DFT results

Calculations on RuRhAl2 [P4/mmm] (+2% uniaxial strain along [110], other dimensions held) with TPSS yield an electronic DOS in a window of about ±0.2 eV centered on the Fermi energy of 0.436 states/eV per atom and a mean magnitude of the group velocity on the Fermi surface of 5.147 10⁵ m/s.
Calculations on ordered AlTa<sub>0.5</sub>Nb<sub>0.5</sub>Se<sub>4</sub> [C2/m, monoclinic] with DFT-PBEsol yield an electronic DOS in a window of about ±0.4 eV centered on the Fermi energy of 0.279 states/eV per atom.